Sc3Pt2Ga (Immm) by r2SCAN → lattice constant a 3.517 Å, b 4.358 Å, c lattice constant 14.64 Å, mass density 8.804 g/cc, ⟨dNN⟩ 2.713 Å, mean separation ⟨d⟩ between gallium and its 12 closest neighbors 2.968 Å
MgSnP2O8 (C2/m), -0.5% biaxial strain in the (100) plane by DD-RSH-CAM → calculated bandgap energy 7.4 eV
Ba3Sr3P3ICl2 (Cm) by r2SCAN (remark: without LO-TO splitting) → top zone-centre optical mode 249 cm⁻¹
ScNbIn (I4mm) by PET-OMat-S (machine-learned potential) (remark: doubtful: the cell is unstable against strain in DFT) → elastic modulus C11 87.22 GPa, elastic modulus C12 111.0 GPa, elastic modulus C13 86.14 GPa, elastic modulus C33 95.64 GPa, elastic modulus C44 82.16 GPa
Nb3WMo4 (P4/mmm) by PET-MAD-S 1.6 (machine-learned potential) → lowest zone-centre optic mode frequency (negative when imaginary) 58.90 cm⁻¹
ordered PbSe0.6Te0.4 (Immm), at 1 GPa by PBEsol (remark: without LO-TO splitting) → top zone-centre optical mode 140 cm⁻¹
In2CoSn (P63/mmc) by mTASK → magnetic moment 0.3 μ_B/atom
SrCu2O3 (Pmmn), -1.5% [001] uniaxial strain by BEEF-vdW → calculated bandgap energy 0.0 eV